a shorted capacitor of tetragonal (P4mm) PbTiO3 (001) between SrO-ended SrRuO3(001) electrodes, 17 cation planes thick, ending in TiO2, cubic perovskite SrRuO3 strained to fit the film, abrupt single-domain model; LDA on r2SCAN+rVV10 geometries (remark: not checked against measurements; sensitive to spin; carriers spilled into the film in r2SCAN+rVV10, so barriers and fields reflect a pinned band edge, not the interface); out-of-plane E-field in the film (negative if depolarizing) -3.9 MV/cm
ferroelectric Pca2_1 Hf0.5Zr0.5O2(001) film sandwiched between V-terminated VN(111) electrodes under short-circuit conditions, film thickness 8 cation planes, ordered cation arrangement, misfit strain taken up by rock-salt VN, sharp interfaces, no domain walls, P measured from cubic fluorite; PBEsol on r2SCAN+rVV10 geometries (remark: not checked against measurements); out-of-plane E-field in the film (negative if depolarizing) 1.7 MV/cm
short-circuited W(110)/Hf0.5Zr0.5O2(001)/W(110) capacitor with a polar Pca2_1 film, 8 cation layers, chemically ordered alloy, body-centered cubic W strained into lattice match with the film, sharp-interface monodomain model, P relative to Fm-3m fluorite, top-interface O excess of 1/6 per terminating cation, polarized from bottom to top; PBEsol on r2SCAN+rVV10 geometries (remark: not checked against measurements); out-of-plane E-field in the film (negative if depolarizing) 1.3 MV/cm
a shorted capacitor of polar (Pca21) Hf0.5Zr0.5O2 (001) between Mo(110) electrodes, 10 cation planes thick, ordered alloy, bcc Mo strained to fit the film, abrupt single-domain model, polarization counted from cubic fluorite; TASK on r2SCAN+rVV10 geometries (remark: not checked against measurements); out-of-plane E-field in the film (negative if depolarizing) -0.9 MV/cm
SrRuO3/t-BaTiO3 (P4mm)/SrRuO3 (001) junction with SrO-terminated electrodes at zero bias (short circuit), 9 cation planes thick, ending in TiO2, cubic perovskite SrRuO3 strained to fit the film, abrupt single-domain model, polarity named as it started; RPBE on r2SCAN+rVV10 geometries (remark: not checked against measurements; the film is so thin that its interfaces distort its middle; the film lost most of its polarization as it relaxed); out-of-plane E-field in the film (negative if depolarizing) -0.5 MV/cm
Ir(001)/Pca2_1-Hf0.5Zr0.5O2(001)/Ir(001) junction in short circuit, 8 cation layers thick, ordered alloy, fcc Ir strained to match the film, abrupt interfaces, single domain, polarization relative to cubic fluorite; TASK on r2SCAN+rVV10 geometries (remark: not checked against measurements; the electrode is strained by up to 7.4%; an electrode reconstructed); out-of-plane E-field in the film (negative if depolarizing) 3.1 MV/cm
T-phase (P4mm) BaTiO3 (001) layer between two grounded Au (001) contacts, 17 cation planes thick, ending in TiO2, fcc Au strained to fit the film, abrupt single-domain model; RPBE on r2SCAN+rVV10 geometries (remark: not checked against measurements; sensitive to the k-mesh; carriers spilled into the film in r2SCAN+rVV10, so barriers and fields reflect a pinned band edge, not the interface); out-of-plane E-field in the film (negative if depolarizing) -0.5 MV/cm
short-circuited W(110)/wurtzite AlN(0001)/W(110) capacitor, 8-cation-layer monodomain film, abrupt interfaces, body-centered cubic tungsten strained to match; TASK on r2SCAN+rVV10 geometries (remark: not checked against measurements); out-of-plane E-field in the film (negative if depolarizing) 5.1 MV/cm
wurtzite-type GaN(0001) capacitor with Ti-terminated TiN(111) electrodes at zero bias, single-domain film of 8 cation layers, sharp interfaces, rocksalt TiN electrodes strained to the film lattice; PBEsol on r2SCAN+rVV10 geometries (remark: not checked against measurements; the electrode is strained by up to 6.6%; carriers spilled into the film in r2SCAN+rVV10, so barriers and fields reflect a pinned band edge, not the interface); out-of-plane E-field in the film (negative if depolarizing) 3.3 MV/cm
a shorted capacitor of wurtzite Al0.67Sc0.33N (0001) between Ti-ended TiN(111) electrodes, 8 cation planes thick, ordered alloy with zigzag chains of the rarer cation, at -1% biaxial strain, rock-salt TiN strained to fit the film, abrupt single-domain model; PBEsol on r2SCAN+rVV10 geometries (remark: not checked against measurements; the electrode is strained by up to 6.5%); out-of-plane E-field in the film (negative if depolarizing) 5.7 MV/cm
short-circuited Pt(111)/wurtzite Al0.67Sc0.33N(0001)/Pt(111) capacitor, 8 cation planes thick, ordered alloy with zigzag chains of the rarer cation, fcc Pt strained to fit the film, abrupt single-domain model, with 2/3 N added for each outermost cation at its top interface, polarized toward the top interface; TASK on r2SCAN+rVV10 geometries (remark: not checked against measurements); out-of-plane E-field in the film (negative if depolarizing) 2.5 MV/cm
T-phase (P4mm) KNbO3 (001) layer between two grounded Rh (001) contacts, 17 cation planes thick, ending in NbO2, fcc Rh strained to fit the film, abrupt single-domain model; PBEsol on r2SCAN+rVV10 geometries (remark: not checked against measurements; sensitive to the k-mesh; carriers spilled into the film in r2SCAN+rVV10, so barriers and fields reflect a pinned band edge, not the interface); out-of-plane E-field in the film (negative if depolarizing) -1.7 MV/cm